{"compound": "an isolated pair of neutral Nb and La atoms", "system": "lowest electronic state found, head-on collision, by centre-of-mass energy", "method": "scalar-relativistic ωB97M-V", "remark": "not checked against measurements", "minimum internuclear distance at a collision energy of 1000 eV [angstrom]": 0.709, "minimum internuclear distance at a collision energy of 3000 eV [angstrom]": 0.510}
{"compound": "neutral C atom interacting with a neutral V atom in vacuum", "system": "lowest-energy electronic solution found, head-on encounter, energy as E_CM", "method": "scalar-relativistic MP2", "remark": "not checked against measurements", "minimum internuclear distance at a collision energy of 1 eV [angstrom]": 1.188, "minimum internuclear distance at a collision energy of 3 eV [angstrom]": 1.144, "minimum internuclear distance at a collision energy of 10 eV [angstrom]": 1.042, "minimum internuclear distance at a collision energy of 30 eV [angstrom]": 0.897, "minimum internuclear distance at a collision energy of 100 eV [angstrom]": 0.704, "minimum internuclear distance at a collision energy of 300 eV [angstrom]": 0.522}
{"compound": "neutral Na atom interacting with a neutral Cu atom in vacuum", "system": "lowest-energy electronic solution found, head-on encounter, energy as E_CM", "method": "scalar-relativistic CCSD(T)", "remark": "not checked against measurements", "minimum internuclear distance at a collision energy of 3000 eV [angstrom]": 0.2813}
{"compound": "an isolated pair of neutral Be and Rb atoms", "system": "lowest electronic state found, head-on collision, by centre-of-mass energy", "method": "scalar-relativistic r²SCAN", "remark": "not checked against measurements", "minimum internuclear distance at a collision energy of 1 eV [angstrom]": 2.321, "minimum internuclear distance at a collision energy of 3 eV [angstrom]": 1.902, "minimum internuclear distance at a collision energy of 10 eV [angstrom]": 1.411, "minimum internuclear distance at a collision energy of 30 eV [angstrom]": 1.101, "minimum internuclear distance at a collision energy of 100 eV [angstrom]": 0.785, "minimum internuclear distance at a collision energy of 300 eV [angstrom]": 0.538}
{"compound": "an isolated pair of neutral Sr and Os atoms", "system": "lowest electronic state found, head-on collision, by centre-of-mass energy", "method": "scalar-relativistic r²SCAN", "remark": "not checked against measurements; lacks spin-orbit coupling, which matters here", "minimum internuclear distance at a collision energy of 1 eV [angstrom]": 1.891, "minimum internuclear distance at a collision energy of 3 eV [angstrom]": 1.796, "minimum internuclear distance at a collision energy of 10 eV [angstrom]": 1.617, "minimum internuclear distance at a collision energy of 30 eV [angstrom]": 1.416, "minimum internuclear distance at a collision energy of 100 eV [angstrom]": 1.170}
{"compound": "an isolated pair of neutral C and Ge atoms", "system": "lowest electronic state found, head-on collision, by centre-of-mass energy", "method": "scalar-relativistic MP2", "remark": "not checked against measurements", "minimum internuclear distance at a collision energy of 1000 eV [angstrom]": 0.3656, "minimum internuclear distance at a collision energy of 3000 eV [angstrom]": 0.2228}
{"compound": "neutral Mo atom interacting with a neutral Os atom in vacuum", "system": "lowest-energy electronic solution found, head-on encounter, energy as E_CM", "method": "scalar-relativistic CCSD(T)", "remark": "not checked against measurements", "minimum internuclear distance at a collision energy of 1000 eV [angstrom]": 0.718, "minimum internuclear distance at a collision energy of 3000 eV [angstrom]": 0.528}
{"compound": "an isolated pair of neutral Ni and Ru atoms", "system": "lowest electronic state found, head-on collision, by centre-of-mass energy", "method": "scalar-relativistic ωB97M-V", "remark": "not checked against measurements", "minimum internuclear distance at a collision energy of 1 eV [angstrom]": 1.725, "minimum internuclear distance at a collision energy of 3 eV [angstrom]": 1.637, "minimum internuclear distance at a collision energy of 10 eV [angstrom]": 1.455, "minimum internuclear distance at a collision energy of 30 eV [angstrom]": 1.255, "minimum internuclear distance at a collision energy of 100 eV [angstrom]": 1.021, "minimum internuclear distance at a collision energy of 300 eV [angstrom]": 0.807}
{"compound": "an isolated pair of neutral Y and I atoms", "system": "lowest electronic state found, head-on collision, by centre-of-mass energy", "method": "scalar-relativistic CCSD(T)", "remark": "not checked against measurements", "minimum internuclear distance at a collision energy of 3000 eV [angstrom]": 0.4987}
{"compound": "an isolated pair of neutral B and C atoms", "system": "lowest electronic state found, head-on collision, by centre-of-mass energy", "method": "scalar-relativistic CCSD(T)", "remark": "not checked against measurements", "minimum internuclear distance at a collision energy of 3000 eV [angstrom]": 0.0878}
{"compound": "neutral O atom interacting with a neutral Se atom in vacuum", "system": "lowest-energy electronic solution found, head-on encounter, energy as E_CM", "method": "scalar-relativistic Hartree-Fock", "remark": "not checked against measurements", "minimum internuclear distance at a collision energy of 1 eV [angstrom]": 1.363, "minimum internuclear distance at a collision energy of 3 eV [angstrom]": 1.302, "minimum internuclear distance at a collision energy of 10 eV [angstrom]": 1.184, "minimum internuclear distance at a collision energy of 30 eV [angstrom]": 1.033, "minimum internuclear distance at a collision energy of 100 eV [angstrom]": 0.830, "minimum internuclear distance at a collision energy of 300 eV [angstrom]": 0.616}
{"compound": "neutral P atom interacting with a neutral Os atom in vacuum", "system": "lowest-energy electronic solution found, head-on encounter, energy as E_CM", "method": "scalar-relativistic MP2", "remark": "not checked against measurements; lacks spin-orbit coupling, which matters here", "minimum internuclear distance at a collision energy of 1 eV [angstrom]": 1.597, "minimum internuclear distance at a collision energy of 3 eV [angstrom]": 1.550, "minimum internuclear distance at a collision energy of 10 eV [angstrom]": 1.445, "minimum internuclear distance at a collision energy of 30 eV [angstrom]": 1.275, "minimum internuclear distance at a collision energy of 100 eV [angstrom]": 1.037, "minimum internuclear distance at a collision energy of 300 eV [angstrom]": 0.811}
{"compound": "neutral V atom interacting with a neutral Nb atom in vacuum", "system": "lowest-energy electronic solution found, head-on encounter, energy as E_CM", "method": "scalar-relativistic MP2", "remark": "not checked against measurements; far from CCSD(T), as second order isn't enough", "minimum internuclear distance at a collision energy of 1 eV [angstrom]": 1.406, "minimum internuclear distance at a collision energy of 3 eV [angstrom]": 1.381, "minimum internuclear distance at a collision energy of 10 eV [angstrom]": 1.313, "minimum internuclear distance at a collision energy of 30 eV [angstrom]": 1.189}
{"compound": "neutral He atom interacting with a neutral F atom in vacuum", "system": "lowest-energy electronic solution found, head-on encounter, energy as E_CM", "method": "scalar-relativistic CCSD(T)", "remark": "not checked against measurements", "minimum internuclear distance at a collision energy of 1000 eV [angstrom]": 0.1308, "minimum internuclear distance at a collision energy of 3000 eV [angstrom]": 0.0605}
{"compound": "an isolated pair of neutral Ba and Au atoms", "system": "lowest electronic state found, head-on collision, by centre-of-mass energy", "method": "scalar-relativistic r²SCAN", "remark": "not checked against measurements", "minimum internuclear distance at a collision energy of 1000 eV [angstrom]": 0.780, "minimum internuclear distance at a collision energy of 3000 eV [angstrom]": 0.574}
{"compound": "neutral Ir atom interacting with a neutral Hg atom in vacuum", "system": "lowest-energy electronic solution found, head-on encounter, energy as E_CM", "method": "scalar-relativistic CCSD(T)", "remark": "not checked against measurements; lacks spin-orbit coupling, which matters here; less sure, as one determinant describes the pair poorly", "minimum internuclear distance at a collision energy of 3 eV [angstrom]": 2.057, "minimum internuclear distance at a collision energy of 10 eV [angstrom]": 1.821, "minimum internuclear distance at a collision energy of 100 eV [angstrom]": 1.287}